Computed values

hexagonal Lu2CBr in P63/mmc, no. 194 (partner: Mg(0001)) was studied in PBEsol, where its interfacial work of adhesion Wa to (0001)-oriented magnesium, computed with the PBEsol functional equals 1.68 J m-2.